Simulation summary

CsLu(SeO4)2 (space group P-3) was studied in DFT (r2SCAN), where its Pugh ratio (K/G) equals 1.16, its longitudinal wave velocity equals 2.81 km/s, its transverse elastic wave velocity vt equals 1.78 km/s, its Debye sound velocity vD equals 1.96 km/s, its Debye characteristic temperature equals 220 K and its theoretical minimum κL equals 0.50 W m⁻¹ K⁻¹.
Rh3Cu3S8 (space group R-3m) was studied in DFT (r2SCAN) (remark: metallic, and in good metals electrons carry most of the heat), where its Pugh ratio (K/G) equals 3.81, its longitudinal wave velocity equals 5.31 km/s, its transverse elastic wave velocity vt equals 2.34 km/s, its Debye sound velocity vD equals 2.65 km/s, its Debye characteristic temperature equals 308 K and its theoretical minimum κL equals 0.85 W m⁻¹ K⁻¹.
Pt3NiLa4 (space group Pmm2) was studied in DFT (r2SCAN) (remark: metallic, and in good metals electrons carry most of the heat), where its Pugh ratio (K/G) equals 3.96, its longitudinal wave velocity equals 3.28 km/s, its transverse elastic wave velocity vt equals 1.43 km/s, its Debye sound velocity vD equals 1.61 km/s, its Debye characteristic temperature equals 164 K and its theoretical minimum κL equals 0.40 W m⁻¹ K⁻¹.
Within DFT (r2SCAN), Ga2RhSc3 (space group P4/mmm) (remark: metallic, and in good metals electrons carry most of the heat) is found to have a Pugh ratio (K/G) of 2.61, a longitudinal wave velocity of 5.13 km/s, a transverse elastic wave velocity vt of 2.58 km/s, a Debye sound velocity vD of 2.90 km/s, a Debye characteristic temperature of 329 K and a theoretical minimum κL of 0.84 W m⁻¹ K⁻¹.
Within DFT (r2SCAN), Cu4YCaSi4 (space group P4/mmm) (remark: metallic, and in good metals electrons carry most of the heat) is found to have a Pugh ratio (K/G) of 1.59, a longitudinal wave velocity of 6.32 km/s, a transverse elastic wave velocity vt of 3.69 km/s, a Debye sound velocity vD of 4.10 km/s, a Debye characteristic temperature of 486 K and a theoretical minimum κL of 1.2 W m⁻¹ K⁻¹.
In3AgSr (space group I4mm) was studied in DFT (r2SCAN) (remark: metallic, and in good metals electrons carry most of the heat), where its Pugh ratio (K/G) equals 2.44, its longitudinal wave velocity equals 3.34 km/s, its transverse elastic wave velocity vt equals 1.72 km/s, its Debye sound velocity vD equals 1.93 km/s, its Debye characteristic temperature equals 192 K and its theoretical minimum κL equals 0.42 W m⁻¹ K⁻¹.
Within DFT (r2SCAN), K2S3O6 (space group Pnma) is found to have a Pugh ratio (K/G) of 2.16, a longitudinal wave velocity of 3.61 km/s, a transverse elastic wave velocity vt of 1.93 km/s, a Debye sound velocity vD of 2.16 km/s, a Debye characteristic temperature of 247 K and a theoretical minimum κL of 0.62 W m⁻¹ K⁻¹.
SnTi4S8 (space group R-3m) was studied in DFT (r2SCAN) (remark: metallic, and in good metals electrons carry most of the heat), where its Pugh ratio (K/G) equals 1.22, its longitudinal wave velocity equals 5.05 km/s, its transverse elastic wave velocity vt equals 3.16 km/s, its Debye sound velocity vD equals 3.48 km/s, its Debye characteristic temperature equals 374 K and its theoretical minimum κL equals 0.82 W m⁻¹ K⁻¹.
Al2Ca3Ge4 (space group C2/m) was studied in DFT (r2SCAN) (remark: metallic, and in good metals electrons carry most of the heat), where its Pugh ratio (K/G) equals 1.49, its longitudinal wave velocity equals 5.28 km/s, its transverse elastic wave velocity vt equals 3.14 km/s, its Debye sound velocity vD equals 3.48 km/s, its Debye characteristic temperature equals 368 K and its theoretical minimum κL equals 0.81 W m⁻¹ K⁻¹.
Ni2BaSb2 (space group C2/m) was studied in DFT (r2SCAN) (remark: metallic, and in good metals electrons carry most of the heat), where its Pugh ratio (K/G) equals 2.11, its longitudinal wave velocity equals 3.50 km/s, its transverse elastic wave velocity vt equals 1.88 km/s, its Debye sound velocity vD equals 2.10 km/s, its Debye characteristic temperature equals 219 K and its theoretical minimum κL equals 0.50 W m⁻¹ K⁻¹.
Within r2SCAN+U, LiMnO5As (space group P-1) is found to have a Pugh ratio (K/G) of 1.48, a longitudinal wave velocity of 6.68 km/s, a transverse elastic wave velocity vt of 3.98 km/s, a Debye sound velocity vD of 4.41 km/s, a Debye characteristic temperature of 602 K and a theoretical minimum κL of 1.7 W m⁻¹ K⁻¹.
Within r2SCAN+rVV10, HgCaNa2Sb2 (space group Pmc21) is found to have a Pugh ratio (K/G) of 1.87, a longitudinal wave velocity of 3.34 km/s, a transverse elastic wave velocity vt of 1.87 km/s, a Debye sound velocity vD of 2.08 km/s, a Debye characteristic temperature of 206 K and a theoretical minimum κL of 0.43 W m⁻¹ K⁻¹.